{"compound": "reaction MoCp2Cl2* + O* → Mo(cyclo[CCHCHCHCH])CpCl2* + OH* on Mo(110) precovered with 9.1 O per nm²", "system": "simulation cell of 1.75 nm² in the surface plane", "method": "harmonic transition-state theory on rev-vdW-DF2", "remark": "this method missed its lab check on clean surfaces' barriers; the barrier may be far too high, as the path may not begin at the reactant's lowest pose; may be too fast, as any rise to the separated fragments isn't counted", "log10 of the forward rate constant in s⁻¹ (200 °C, per site at unit coverages)": -2.1, "log10 of the forward rate constant in s⁻¹ (300 °C, per site at unit coverages)": 0.6, "log10 of the forward rate constant in s⁻¹ (400 °C, per site at unit coverages)": 2.5}
{"compound": "cyclo[CCHCH(O)CHCH]* + O* → cyclo[CCCHCH(O)CH]* + OH* on Ir(100)", "method": "harmonic transition-state theory on r2SCAN+rVV10//rev-vdW-DF2", "remark": "the same calculation in rev-vdW-DF2 missed its lab check on barriers", "log10 of the forward rate constant in s⁻¹ (200 °C, per site at unit coverages)": 1.1, "log10 of the forward rate constant in s⁻¹ (300 °C, per site at unit coverages)": 3.2, "log10 of the forward rate constant in s⁻¹ (400 °C, per site at unit coverages)": 4.7, "log10 of the backward rate constant in s⁻¹ (300 °C, per site at unit coverages)": 1.9}
{"compound": "CCCHO(a) → CCCO(a) + H(a) on the Rh(100) facet", "method": "harmonic transition-state theory on r2SCAN+rVV10//rev-vdW-DF2", "remark": "the same calculation in rev-vdW-DF2 missed its lab check on barriers", "log10 of the forward rate constant in s⁻¹ (200 °C)": 4.1, "log10 of the forward rate constant in s⁻¹ (300 °C)": 5.9, "log10 of the forward rate constant in s⁻¹ (400 °C)": 7.2, "log10 of the backward rate constant in s⁻¹ (300 °C, per site at unit coverages)": 4.9}
{"compound": "the reaction Ru(C6H6)(chd)* + O* → Ru(chd)* + cyclo[CH(O)CHCHCHCHCH]* on Ru(0001) precovered with 5.0 O per nm²", "system": "1.59 nm² cell, chd: 1,3-cyclohexadiene", "method": "harmonic transition-state theory on rev-vdW-DF2", "remark": "this method missed its lab check on clean surfaces' barriers; only an estimate, as no saddle converged; may be too fast, as any rise to the separated fragments isn't counted", "log10 of the forward rate constant in s⁻¹ (200 °C, per site at unit coverages)": -0.5, "log10 of the forward rate constant in s⁻¹ (300 °C, per site at unit coverages)": 1.7, "log10 of the forward rate constant in s⁻¹ (400 °C, per site at unit coverages)": 3.3}